At the r2SCAN level, an O atom (of a hydroxyl; neighbours In at 2.20 Å (which has 6 O), In at 2.32 Å (6 O); H at 0.980 Å; 0.98 Å from the defect) at interstitial H (charge -1; as a hydroxyl; nearest metals In at 2.5 Å, In at 2.7 Å, In at 2.8 Å, In at 3.2 Å and In at 3.3 Å) in amorphous indium gallium zinc oxide with an atomic ratio of In:Ga:Zn = 4:1:1 (remark: not checked against measurements; a learned potential made the glass; metals trap two of the electrons, and in HSE06 such forms are almost never as stable as charge +1; includes a lasting rearrangement of the glass; without the cell's charged background, about 0.2 eV higher per unit of positive charge; with the core hole its sign may differ) shows a ΔE$_{B}$(O 1s, initial state) with respect to the pristine-film O average of -0.12 eV and a change in the atom's initial-state O 1s binding energy on introducing the defect of 0.42 eV.
According to RPBE at r2SCAN's lattice, a complex of a S substitutional on N and a N vacancy in wurtzite GaN (space group P6$_{3}$mc) (charge 0, Cs symmetry) (remark: the structure may be metastable in r2SCAN) has a mean S–Ga distance (defect S to 3 Ga neighbours) of 2.277 angstrom.
According to PW6B95-D3(BJ)//ωB97X-D3(BJ), gas-phase ligand exchange between AlH(CH$_{3}$)$_{2}$ and SnCl$_{4}$ to form AlH(CH$_{3}$)Cl and Sn(CH$_{3}$)Cl$_{3}$ (remark: not checked against measurements) has an activation enthalpy at 298 K relative to the separated reactants on the singlet surface of -10.0 kJ mol⁻¹.
At the PBEsol level, t-phase Hf$_{0.5}$Zr$_{0.5}$O$_{2}$ (space group P42/nmc) with 12.5 cation% Sc and 6.25 cation% W (stress-free, one quasi-random Hf13Zr13Sc4W2O64 cell) (remark: the same calculation in r2SCAN+rVV10 missed its lab check; the tetragonal cell is distorted, and is tetragonal only on average) shows a mean static relative permittivity at constant strain of 43.9, a lowest principal static dielectric constant at constant strain of 21.3, an intermediate principal clamped static permittivity ε^S of 46.3 and a highest principal component of the static clamped-strain permittivity of 64.2.
At the LAK on r2SCAN geometries level, an O atom (bonded to 4 In; 3.92 Å from the defect) at an O vacancy with one H 2.1 Å away (charge -1; as H on metal; the missing O was bonded to 3 In; the metals nearest to the vacant site are In at 1.6 Å, In at 1.8 Å, In at 2.1 Å, In at 3.6 Å and In at 3.8 Å) in amorphous In2O3 (remark: such values missed their lab check; a learned potential made the glass; it may ionize in a larger cell; metals trap two of the electrons, and in HSE06 such forms are almost never as stable as charge +1) shows a ¹⁷O quadrupolar coupling constant C_Q of -1.95 MHz.
According to r2SCAN, a complex of a C substitutional on N and an O vacancy in sinoite (Si$_{2}$N$_{2}$O) (in its lowest form at each charge) (remark: not checked against measurements) has a ΔV$_{rel}$ (q = +1, E$_{F}$ = E$_{V}$) of 9.4 Å3, a relaxation volume (charge state +1, electron reservoir at the CBM) of 20.1 Å3, a dE_f/dε_∥ ((001) biaxial strain, tension positive, charge state +1, E$_{F}$ = E$_{VBM}$) of -84 meV/% and a strain coefficient of the formation energy for uniaxial stress along [100], tension positive, charge state q = +1, E$_{F}$ = VBM of 58 meV/%.
According to r2SCAN+rVV10, Mo(CO)6 adsorbed on Si(100)-(2×1) with one NH2 and one H per dimer, all NH2 on the same side of the row (associative (non-dissociative) adsorption at 0.85 nm⁻²) has a sum of the net atomic Bader charges over the adsorbate of -0.07 e and a vacuum-level change caused by the adsorbate of 0.00 eV.
According to r2SCAN+rVV10, In-doped anatase TiO$_{2}$ with 1 In on the Ti sublattice and 1 Li at interstitial sites per 16 f.u. (lowest arrangement found, stress-free, space group Pm) (remark: not checked against measurements; functionals give different space groups) has an O contribution to the valence band maximum of 0.97 and a Ti character of the CBM of 0.97.
According to PBEsol, the non-close-packed step running along [1$\bar{1}$00] on the (0001) surface of Ti (space group P6$_{3}$/mmc) (unreconstructed, one layer high, from the vicinal (11-29) surface with terraces 6.5 Å wide, mean of two alternating steps) has a step relaxation energy per period (unrelaxed minus relaxed) of 74 meV, a broken-bond count per step-edge repeat length (terrace contribution subtracted, neighbour cut-off 3.41 Å) of 4, a translational period parallel to the ledge of 5.02 angstrom and a ledge height of 2.30 angstrom.
At the r2SCAN level, CoSi (space group P213) (B20 structure, in shear on (001) along [100], other stresses relaxed) shows a modulus of rigidity at low strain of 136 GPa.
At the HSE06 level, a complex of a C substitutional on O and a Ta substitutional on Hf in o-HfO$_{2}$ (space group Pca2$_{1}$) (charge 0, spin 1/2, on the O site with 3 Hf at a mean 2.10 Å, about C1 symmetry, nucleus: C with 1 Ta at 1.96 Å and 2 Hf at 2.23 to 2.24 Å, part of the defect and with the most spin) (remark: this charge is never the stable one; the electron may be partly the host's own) shows an isotropic HFCC for ¹³C of 33.3 MHz, a dipolar ¹³C hyperfine coupling constant T (A∥ = a$_{iso}$ + 2T) of 53.6 MHz, a Voronoi atomic spin population ρ of 0.674 electrons, a site-projected net spin of s character (PAW sphere) of 0.016 electrons and a p-projected spin magnetization within the atom's PAW sphere of 0.311 electrons.
According to LAK on r2SCAN geometries, cubic ZnS (F-43m) with a 3.12% Cl fraction on the S sublattice (8.0×10²⁰ cm⁻³) (periodic array of neutral dopants, at the undoped r2SCAN lattice, no spin-orbit coupling) (remark: not checked against measurements; the sampled k-points may miss some valleys) has an E$_{F}$ − E$_{CBM}$ of the pure host at equal electron concentration with a homogeneous compensating background charge of 0.922 eV.
According to ωB97M-V//ωB97X-D3(BJ), the gas-phase ligand exchange MoH2Cl2 + BH3 → MoH3Cl + BH2Cl (remark: not checked against measurements) has an enthalpy of reaction at 298 K of 50.2 kJ mol⁻¹, a Gibbs free energy change for the reaction at 100 °C and 1 bar of 47.8 kJ mol⁻¹, a Gibbs free energy change for the reaction at 200 °C and 1 bar of 47.1 kJ mol⁻¹, a Gibbs free energy change for the reaction at 300 °C and 1 bar of 46.3 kJ mol⁻¹ and a Gibbs free energy change for the reaction at 400 °C and 1 bar of 45.5 kJ mol⁻¹.
According to r2SCAN ΔSCF, a complex of a Na substitutional on Zn and a S vacancy in sphalerite (ZnS) (charge -1, atom: Na with 3 S at 2.63 Å and 3 Zn at 3.15 to 3.16 Å, part of the defect) (remark: such values missed their lab check, which had only other elements) has a Na 1s core-level binding energy shift relative to substitutional Na on the Zn site in charge state -1 of 0.84 eV, an initial-state contribution to the Na 1s core-level shift relative to substitutional Na on the Zn site in charge state -1 of 0.91 eV and a final-state component of the Na 1s CLS (vs. Na_Zn with q = -1) of -0.07 eV.
According to HSE06-D3(BJ)//r2SCAN+rVV10, the ligand transfer F* + Zn(C2H5)2 → C2H5* + ZnF(C2H5), which hands C2H5 to a top Zn atom (originally bonded to 4 F and 1 O) on fluorinated wurtzite ZnO(10-10), with 11.9 F per nm² (1.34 nm² cell) (remark: not checked against measurements; other bonds change too; the surface is metastable, as it has a lower form) has a ΔE$_{rxn}$ from the most strongly bound state found to the separated products of 1.51 eV.
At the rev-vdW-DF2 level, the band of the O-H stretch of OH bonded to Ru and Si (one mode per cell) at the reacting site before the step O-Ru(C5H5)* + HCOOH → O-Ru(O2CH)* + CpH (earlier: RuCp2 binds at O-H and loses Cp as CpH) on α-cristobalite SiO$_{2}$(101) surface with 4.9 single silanol groups per nm² (1.6 nm² cell) (remark: such values missed their lab check in r2SCAN+rVV10) shows a harmonic wavenumber of 3664 cm^-1.
According to HSE06, interstitial H near the a-HfO$_{2}$/a-In$_{2}$O$_{3}$ interface (0.6 Å into the amorphous In2O3 from interface 1, bonded to 1 O at charge +1, bonded to 2 Hf + 1 In at charge -1, Fermi level at the VBM of amorphous In2O3, against H2 molecules) (remark: one site in one model; not checked against measurements) has an E$_{f}$ (q = 0) of 2.44 eV and an E$_{f}$ (q = -1) of 3.50 eV.
At the detailed balance with unit sticking on optB88-vdW//rev-vdW-DF2 level, CO$_{2}$ adsorbed on the Al/Cu-terminated (001) surface of η2-CuAl, indexed with b < c < a (remark: the same calculation in rev-vdW-DF2 missed its lab check on binding energies) shows a log10(k$_{d}$/s⁻¹) for desorption at 200 °C of -1.4, a log10(k$_{d}$/s⁻¹) for desorption at 300 °C of 1.7 and a log10(k$_{d}$/s⁻¹) for desorption at 400 °C of 3.9.
At the harmonic transition-state theory on optB88-vdW//rev-vdW-DF2 level, the reaction Hf(N(CH3)2)3(Cp)* → Hf(N(CH3)2)2(Cp)* + N(CH3)2* on Si-terminated HfSi(210) (axes b < c < a) (remark: the same calculation in rev-vdW-DF2 missed its lab check on barriers; DFT didn't follow the whole path) shows a log10 of the forward rate constant in s⁻¹ at 200 °C of 7.8, a log10 of the forward rate constant in s⁻¹ at 300 °C of 8.5, a log10 of the forward rate constant in s⁻¹ at 400 °C of 9.0, a 300 °C reverse rate constant per site at unit coverages, log10(k/s⁻¹) of -3.8 and a log10 of the reactive sticking coefficient at 300 °C of 0.0.
At the LAK on r2SCAN geometries level, an O atom (bonded to 1 Ga and 3 Zn; 3.83 Å from the defect) at an O vacancy (charge 0; the missing O was bonded to 3 Ga; nearest metals Ga at 1.6 Å, Ga at 1.7 Å, Zn at 3.4 Å, Zn at 3.4 Å and Ga at 3.5 Å) in amorphous Ga-Zn mixed oxide with a molar Ga-to-Zn ratio of 2:1 (remark: such values missed their lab check; a learned potential made the glass; includes a lasting rearrangement of the glass) shows a ¹⁷O quadrupolar coupling constant C_Q of 0.72 MHz.
At the r2SCAN level, P replacing In near the interface of Al$_{2}$O$_{3}$ on In-terminated InP(001) (3.0 Å into the InP from interface 1, the upper cation-terminated (001) face of InP against Al2O3, at a site bonded to 4 P) (remark: one site in one model; a metastable level in HSE06; includes a wider rearrangement of the stack; the same calculation in HSE06 missed its lab check) shows an E(+2/+1) − E$_{V}$, with E$_{V}$ of InP of 0.59 eV.
At the r2SCAN level, monoclinic P21/c Hf$_{0.25}$Zr$_{0.75}$O$_{2}$ with 12.5% cation-site Ga doping and 3.12% of O sites vacant for charge compensation (stress-free, one quasi-random Zr21Hf7Ga4O62 cell) (remark: not checked against measurements) shows a mean optical dielectric constant of 4.64.
At the LDA + Landauer transport level, Mn at the Σ3 CSL twist boundary on the (110) plane of bcc Mo (substituting for Mo, 4.75 solute atoms per nm²) (remark: the same calculation in r2SCAN missed its lab check on pure metals' clean boundaries; the functionals differ widely on the added resistance; what a magnetic solute adds depends strongly on the functional; may not be converged) shows a spin-resolved specific resistance (spin up) of 1.55 fΩ m² and a specific resistance for spin-down electrons of 1.67 fΩ m².
At the HSE06 level, an O atom (bonded to 2 Hf at 2.07 to 2.39 Å and 2 Zr at 2.21 to 2.26 Å; 2.3 Å from the defect's centre; 5.4 Å into the orthorhombic Hf0.5Zr0.5O2 from the interface) at an O vacancy (charge +2; 4.5 Å into the orthorhombic Hf0.5Zr0.5O2 from the interface) in a stack of o-phase Hf$_{0.5}$Zr$_{0.5}$O$_{2}$(100) on an amorphous SiO$_{2}$ layer (remark: one small model of the interface; the alloy is an ordered stand-in) shows a q_O (IAO, ground state) of -0.82 e.